According to vdW-DF2, cubic GeSi7C8 in No. 216 has a calculated smallest valence-to-conduction band gap at the same k-point of 2.001 eV.